Calculations on sodium iron oxide (Na3Fe4O8) (P-1) with r2SCAN+U+rVV10 yield a V/N of 11.1 Å3/atom. Calculations on AsScTe(100) (P213) (slab: large) with r²SCAN yield an adsorption energy E_ads of H at the r2SCAN level of 0.44 eV, a ΔE_ads(CO) at the r²SCAN level of -0.72 eV and a ΔE(H*) − ΔE(CO*) computed with r2SCAN of 1.16 eV. With r²SCAN, we obtain for ruthenium iridium boride (Ru2Ir3B3) (Amm2) a V/N of 11.7 Å3/atom. With r²SCAN, we obtain for Co2IrPd5Pt2 (P4/mmm) a compression modulus of 214 GPa.